First-principles data

We ran transition-state theory on rev-vdW-DF2//r2SCAN+rVV10 on the reaction Mo(MeCp)(CO)2(NO) → Mo(MeCp)(CO)(NO)* + CO* (Mo(MeCp)(CO)2(NO) = dicarbonyl(methylcyclopentadienyl)(nitrosyl)molybdenum) at a full inhibitor layer of (dimethylamino)trimethylsilane (bound by SiMe3(NMe2) → SiC5H14N* + ½ H2; 2.0 per nm²) on pristine W(110) (supercell area 1.48 nm², p_gas = 10 Pa) (remark: not checked against measurements; from a constrained structure, not a true saddle; other bonds change too; the inhibitors move aside, over an unknown barrier; the top may be a constrained point on the way into the layer; with estimated vibrations) and found that its log10 of the back-reaction rate constant in s⁻¹ at 250 °C is -54.8. When the reaction Ru(tmm)(CO)3 → Ru(tmm)(CO)2* + CO* (Ru(tmm)(CO)3 = tricarbonyl(trimethylenemethane)ruthenium) at a full inhibitor layer of ethanethiol (bound by EtSH → C2H5S* + ½ H2; 6.3 per nm²), less one molecule per cell, on pristine Ru(0001) (supercell area 1.57 nm², p_gas = 10 Pa) is calculated with transition-state theory on optB88-vdW//r2SCAN+rVV10 (remark: not checked against measurements; a spectator ligand has slipped on or left its metal; from a constrained structure, not a true saddle; the inhibitors move aside, over an unknown barrier; the top may be a constrained point on the way into the layer; with estimated vibrations), the log10 of the back-reaction rate constant in s⁻¹ at 250 °C is 1.5. We ran transition-state theory on ωB97M-V//r2SCAN+rVV10 on the reaction RuO4 → RuO4* (with its Ru=O added across a bond of the surface's Si, which opens) on amorphous SiO2 with a surface F density of 4.1 nm⁻² (supercell area 1.45 nm², p_gas = 10 Pa) (remark: r2SCAN+rVV10 missed its lab check on sticking probabilities; a higher saddle may lie on the way; an unconfirmed saddle; its electronic state is in doubt; one patch of a glass that a learned potential made; the product is barely a minimum; the slab has a lower form; with estimated vibrations) and found that its log10 of the back-reaction rate constant in s⁻¹ at 250 °C is 12.6. We ran transition-state theory on r2SCAN+rVV10 on the reaction [CH2O3S]H* + RuO4 → [CH2O3S]ORuO2(OH)* at a full inhibitor layer of methanesulfonic acid (bound by MeSO3H → CH3SO3* + ½ H2; 5.4 per nm²) on bare Cu(111) (1.48 nm² cell, gas at 10 Pa) (remark: not checked against measurements; an unconfirmed saddle; the reference layer relaxed to a lower form; with estimated vibrations) and found that its log10 of the back-reaction rate constant in s⁻¹ at 250 °C is -5.8 and its log10 of the reaction probability at 250 °C is -11.5. We ran transition-state theory on r2SCAN+rVV10 on the reaction AcOH → C2H3O* + O* + H* (in which further bonds part too; AcOH = acetic acid) on pristine Mo(110) (supercell area 1.12 nm², p_gas = 10 Pa) (remark: this method missed its lab check on sticking probabilities; other bonds change too) and found that its log10 of the back-reaction rate constant in s⁻¹ at 250 °C is -16.7. When the reaction MoF6 → MoF5* + F* at a full inhibitor layer of acetylacetone (enol) (bound by Hacac → C5H7O2* + ½ H2; 3.4 per nm²) on bare TiN(100) slab (supercell area 1.78 nm², p_gas = 10 Pa) is calculated with transition-state theory on rev-vdW-DF2//r2SCAN+rVV10 (remark: not checked against measurements; a product has no bond to the surface, and might desorb; each molecule is taken to wait as the bound ion; from a constrained structure, not a true saddle; its electronic state is in doubt; the top may be a constrained point on the way into the layer; with estimated vibrations), the log10 of the back-reaction rate constant in s⁻¹ at 400 °C is -1.4. We ran transition-state theory on optB88-vdW//r2SCAN+rVV10 on the reaction O-H* + AlMe3 → O-AlMe2* + CH4 (AlMe3 = trimethylaluminium) on amorphous Al2O3 with 7.2 OH per nm² (1.11 nm² cell, gas at 10 Pa) (remark: r2SCAN+rVV10 missed its lab check on sticking probabilities; a lower path may exist; one patch of a glass that a learned potential made; the slab has a lower form) and found that its log10 of the back-reaction rate constant in s⁻¹ at 250 °C is -7.7 and its log10 of the reaction probability at 250 °C is 0.0. We ran transition-state theory on HSE06-D3(BJ)//r2SCAN+rVV10 on the reaction O-H* + Hf(NEtMe)4 → O-Hf(NEtMe)3* + HNEtMe (Hf(NEtMe)4 = tetrakis(ethylmethylamido)hafnium) at a full inhibitor layer of trimethoxy(propyl)silane (bound by Si(nPr)(OMe)3 + H* → SiC5H13O2* + CH4O; 2.5 per nm²), less one molecule per cell, on amorphous HfO2 surface with an OH density of 6.7 nm⁻² (supercell area 1.19 nm², p_gas = 10 Pa) (remark: not checked against measurements; one patch of a glass that a learned potential made; with estimated vibrations) and found that its log10 of the back-reaction rate constant in s⁻¹ at 250 °C is 2.7 and its log10 of the reaction probability at 250 °C is -14.2. When the reaction MoO2Cl2 → MoO2Cl* + Cl* at a full inhibitor layer of (dimethylamino)trimethylsilane (bound by SiMe3(NMe2) → SiC5H14N* + ½ H2; 1.8 per nm²), less one molecule per cell, on pristine Pt(111) (supercell area 1.67 nm², p_gas = 10 Pa) is calculated with transition-state theory on r2SCAN+rVV10 (remark: not checked against measurements; an unconfirmed saddle; with estimated vibrations), the log10 of the back-reaction rate constant in s⁻¹ at 400 °C is 11.0 and the log10 of the site-normalised forward rate (s⁻¹) at 400 °C, reverse step neglected is 4.2. We ran transition-state theory on r2SCAN+rVV10 on the reaction N-H* + Hf(OtBu)4 → N-Hf(OtBu)3* + tBuOH (Hf(OtBu)4 = tetrakis(tert-butoxo)hafnium) at a full inhibitor layer of acetylacetone (enol) (bound by Hacac + NH2* → C5H7O2* + NH3; 3.4 per nm²), less one molecule per cell, on amorphous Si3N4 with 4.3 NH2 and 4.3 NH per nm² (1.16 nm² cell, gas at 10 Pa) (remark: not checked against measurements; a higher saddle may lie on the way; its edge-sharing tetrahedra may be unusually reactive; one patch of a glass that a learned potential made; the slab has a lower form; with estimated vibrations) and found that its log10 of the back-reaction rate constant in s⁻¹ at 250 °C is 12.0 and its log10 of the reaction probability at 250 °C is -35.7. We ran transition-state theory on optB88-vdW//r2SCAN+rVV10 on the reaction [C6H6N]* + HfCl4 → Cl* + [C6H6N]HfCl3 at a full inhibitor layer of aniline (bound by aniline + OH* → C6H6N* + H2O; 4.2 per nm²) on Cu2O(100) with bridging OH at an areal density of 5.6/nm², standing in for copper's native oxide (supercell area 1.43 nm², p_gas = 10 Pa) (remark: not checked against measurements; from a constrained structure, not a true saddle; in the adsorbed product the ligand only bridges to the surface; with estimated vibrations) and found that its log10 of the back-reaction rate constant in s⁻¹ at 250 °C is 7.5. We ran transition-state theory on optB88-vdW//r2SCAN+rVV10 on the reaction Hf(NMe2)4 → C8H23HfN4* + H* (by C-H scission; Hf(NMe2)4 = tetrakis(dimethylamido)hafnium) at a full inhibitor layer of acetic acid (bound by AcOH → C2H3O2* + ½ H2; 6.8 per nm²) on pristine Co(0001) (supercell area 1.47 nm², p_gas = 10 Pa) (remark: not checked against measurements; a product has no bond to the surface, and might desorb; the inhibitors move aside, over an unknown barrier; with estimated vibrations) and found that its log10 of the back-reaction rate constant in s⁻¹ at 250 °C is 4.0.